SnClI3 + HI → SnI4 + HCl (gas-phase protonolysis); PW6B95-D3(BJ)//ωB97X-D3(BJ) (remark: the same calculation in ωB97M-V missed its lab check on activation energies); activation enthalpy at 298 K (from separated reactants, singlet path) 69.8 kJ/mol
initially unpassivated In0.5Ga0.5As(110) with chlorine adsorbed to an areal density of 16.5 atoms/nm², reaction HCl(g) → Cl(surface) + 1/2 H2(g), surface unit cell of 1.46 nm²; rev-vdW-DF2//r²SCAN+rVV10 (remark: r2SCAN+rVV10 missed its lab check on metals; a rebuilt layer, which a real surface needn't reach; the alloy is an ordered stand-in); mean reaction energy (from zero up to this coverage) -0.58 eV
the aqueous cleavage of the Ge-Si bond of GeH(SiH3)2-SiH3 (a cluster model of SiGe) by NH2O⁻, 3 further explicit waters, etchant at 1 mol/L, direct path with no adduct; ωB97M-V/C-PCM//B3LYP-D4 (remark: this method missed its lab check); Gibbs energy of the reactant complex relative to the separated reactants (25 °C) 31.0 kJ/mol; Gibbs energy of the intermediate relative to the separated reactants (with the bond broken and a new group on the center, 25 °C) 108.4 kJ/mol; Gibbs energy of the second transition state relative to the separated reactants (Ge-O forms and H transfer, 25 °C) 124.1 kJ/mol; Gibbs energy of the product complex relative to the separated reactants (25 °C) 37.1 kJ/mol
HF-treated Si(110) (starting termination of one H per top Si, uptake of 4.8 HF per nm²), recoil ejection of F from the surface, PKA: outermost F with 1 F–Si bond to the surface, E_PKA = 8.576 eV, direction: outward normal, cell: 1.25 nm², temperature: 0 K, one trajectory; r²SCAN molecular dynamics; force pulling the F back (at 6 fs) 4.47 eV/Å; force pulling the F back (at 13.03 fs) 3.58 eV/Å; force pulling the F back (at 20.03 fs) 2.61 eV/Å; force pulling the F back (at 30.53 fs) 1.34 eV/Å; force pulling the F back (at 41.03 fs) 0.78 eV/Å; force pulling the F back (at 54.53 fs) 0.46 eV/Å
GaF3 (01-12) with one GaF3 unit added, ligand transfer F* + HCl → Cl* + HF, which hands Cl to the added Ga atom (originally bonded to 6 F), surface unit cell of 2.01 nm²; rev-vdW-DF2//r²SCAN+rVV10 (remark: not checked against measurements); adsorption energy before reaction (negative if bound) -0.22 eV; reaction energy (from the separated reactants to the separated products, in the surface's lowest form found) -0.34 eV
HfZrO4 (No. 7), defect pair of W on the Hf site and Al on the Zr site (W_{Hf}–Al_{Zr}), polar orthorhombic phase, Hf and Zr in alternate (001) planes, charge -3, spin 1, about C1 symmetry, nucleus: Zr with 7 O at 2.06 to 2.45 Å and 1 W at 2.77 Å, 2.77 Å from the atom with the most spin; r²SCAN on HSE06 geometries (remark: not checked against measurements); quadrupole coupling eQVzz/h of ⁹¹Zr 31.3 MHz
zinc-blende SiGe (F-43m), Sn on Ge's site next to a vacancy of Si, an ordered alloy, charge -1, spin 1/2, about Cs symmetry, nucleus: Ge with 3 Si at 2.40 to 2.46 Å and 1 Sn at 2.94 Å, 3.75 Å from the atom with the most spin; PBEsol on HSE06 geometries (remark: sensitive to the k-mesh); net spin on the atom (in its Voronoi cell) -0.003 electrons
theta-Al2O3 (C2/m), N on O's site next to a vacancy of Al, charge 0, spin 1, on the Al site with 4 O at a mean 1.77 Å and the O site with 3 Al at a mean 1.83 Å, about Cs symmetry; HSE06 (remark: such values missed their lab check; not corrected for spin contamination); zero-field splitting D (spin-spin part only) 41761 MHz; size of the zero-field splitting E (spin-spin part only) 262 MHz
diamond-cubic Ge (No. 227), defect pair of substitutional C and substitutional Bi (C_{Ge}–Bi_{Ge}), ground-state structure at each charge state q; DD-r²SCAN; lowest principal value of the elastic dipole (positive if it expands the crystal) (charge -1, Fermi level at the valence band top) -6.5 eV; middle principal value of the elastic dipole (positive if it expands the crystal) (charge -1, Fermi level at the valence band top) -6.5 eV; highest principal value of the elastic dipole (positive if it expands the crystal) (charge -1, Fermi level at the valence band top) 8.2 eV
bare Cu2O(111), Cl atom (in ClH2Si; bonded to Si, and to Cu of the surface) of reacted SiH2Cl2 (split into ClH2Si (on Cu and O) and Cl (on Cu)), coverage 0.81 per nm²; HSE06 ΔSCF on r²SCAN+rVV10 geometries (remark: not checked against measurements; another termination may be more stable; the surface is metastable, as it has a lower form; includes a rearrangement of the slab; other products may be lower); core-level Cl 2p3/2 binding-energy shift (relative to Cl bonded to Si in gaseous SiH2Cl2) -1.06 eV
one fluorine atom on suspended defect-free monolayer 1H-MoS2; rev-vdW-DF2 on r²SCAN+rVV10 geometries (remark: barely checked against measurements); binding energy (at its deepest site, against the free atom, positive if bound) 1.73 eV; energy relative to ½ F2 (at its deepest site) -0.55 eV
wurtzite AlN (No. 186), defect pair of Zn on the Al site and Ge on the Al site (Zn_{Al}–Ge_{Al}), charge +1, spin 1/2, about C1 symmetry, nucleus: Al with 4 N at 1.87 to 1.90 Å, 1.9 Å from the atom with the most spin, the higher in isotropic coupling's size of 2 such; HSE06 (remark: the isotropic part lacks core polarization); isotropic ²⁷Al hyperfine coupling a -24.1 MHz; axial ²⁷Al hyperfine coupling b (A∥ = a + 2b) 0.99 MHz
bixbyite In2O3 (Ia-3), Mo on In's site next to interstitial H, on the In site with 6 O neighbours at a mean 2.19 Å, net spin 1 μB at charge +3 and 2 μB at charge +2; r2SCAN (remark: the pair isn't bound at some charges); mass-weighted displacement ΔQ between the charge states (+3/+2) 1.85 amu^½ Å; largest displacement of an atom between the charge states (+3/+2) 0.18 Å
triclinic Ge4SeS3 (No. 2), Rh on the Ge site (Rh_{Ge}), ordered alloy, Wyckoff position 2i with 2 S and 1 Se neighbors at an average distance of 2.48 Å; HSE06 (remark: less sure for a partly filled d or f shell; a lower state may be missing; a charge may not be stable); transition level above valence band (-1/-2) 1.22 eV; transition level below conduction band (-1/-2) 0.42 eV
rutile MgF2, Ca on the Mg site (Ca_{Mg}); r²SCAN with HSE06 band edges; only stable charge 0.00 e
interstitial hydrogen near the interface between Si2N2O and Si(001), 2.7 Å into Si, measured from interface 1, 1 N bonds (q = +1), 1 Si bonds (q = -1); HSE06 (remark: one site in one model; its depth differs with its charge); net spin moment (charge state +1) 0.00 μB; length of the H atom's shortest bond, to N (charge state +1) 1.028 Å; intrinsic atomic orbital (IAO) charge of the H atom (charge state +1) 0.32 e